- Al5PSb4 (space group Imm2): PBEsol hole mass (harmonic mean over directions) 0.295 m_e, shear modulus (Hill average) 31.20 GPa, Young's modulus (Hill average) 79.43 GPa, highest zone-centre vibration of the computed cell 403.1 cm⁻¹, Poisson's ratio (Hill average) 0.273, Vickers hardness (empirical estimate) 4.711 GPa
- Ir-Sn compound Ir5Sn7 (space group I4mm): rev-vdW-DF2 density of states within about 0.4 eV of the Fermi level 0.393 states/eV per atom
- nickel germanide Ni8Ge (space group I4/mmm), neutral H at an interstitial site, Ge-rich limit, 27-atom supercell: PET-OMat-S (machine-learned potential) formation energy -0.1 eV
- TiMoSe2Te2 (space group P3m1), S substituting for Se (site 4 of 4), 1 in 12: rev-vdW-DF2 density of states within about 0.4 eV of the Fermi level 0.504 states/eV per atom
- SrPbGeSe4 (space group Ama2): PBEsol calculated band gap 1.3 eV
- Mg-Y-Pd-Al compound MgY2Pd3Al4 (space group P-4m2), neutral Pd-site vacancy (8-fold site), relative to the pure elements, supercell of 40 atoms: HSE06 (remark: doubtful: it includes the strain energy of another functional's geometry) formation energy 2.9 eV
- Rh-Co-Al compound Rh2CoAl4 (space group P4/mmm), Ir at the Rh position (site 1 of 2), substitution level 1/8: PBEsol substitution energy 0.0 eV
- cesium potassium sulfide CsKS (space group Pnma): SevenNet-l3i5 (machine-learned potential) formation energy -1.1 eV per atom